Compound & System & Theory & Remark & Result \\
\hline
RuAl(110) (clean surface) & C atom (in C10H9Ru; bonded to 2 C and Ru, and to Ru of the surface) of reacted RuCp2 (split into C10H9Ru (on Al and Ru) and H (on Ru)), areal coverage of 1.00 per square nanometer & r2SCAN+rVV10 & other products may be lower & C-C bond length (min) 1.44 Å; max. C-C bond distance 1.46 Å; d(C–Ru) 2.35 Å; bond length between adsorbate C and surface Ru 2.05 Å; z − z(top heavy atom of the adsorbate-free surface) 1.9 Å \\
Al in place of one Si atom in the top plane of the Si-terminated MnP-type RhSi(011) surface & indexed with b < a < c & r2SCAN+rVV10 on rescaled rev-vdW-DF2 geometries & the same calculation in rev-vdW-DF2 missed its lab check on pure metals & Al-for-Si substitution energy vs. solid aluminum and silicon 0.06 eV; segregation energy relative to the equivalent site 4.2 Å below the surface (negative if this site is favored) -0.22 eV \\
a-MoO$_3$ with 4.1 OH/nm² (Mo native oxide model) & reaction C2H5O* → C2H4O + H* at a full inhibitor layer of ethanol (bound by EtOH + OH* → C2H5O* + H2O; 3.4 per nm²), simulation cell cross-section 1.46 nm² & HSE06-D3(BJ)//r2SCAN+rVV10 & r2SCAN+rVV10 missed its lab check on layers' densities and losses; from a constrained structure, not a true saddle; one patch of a glass that a learned potential made & kinetic barrier 1.19 eV \\
an adlayer of cod on Rh(111) & 1.01 nm² cell, cod: 1,5-cyclooctadiene & r2SCAN+rVV10//rev-vdW-DF2 & not checked against measurements; at best metastable in rev-vdW-DF2; a forced packing, past saturation; the slab's lower magnetic state isn't used & average E$_{ads}$ at 5.0 adsorbates/nm², negative for exothermic adsorption 0.84 eV \\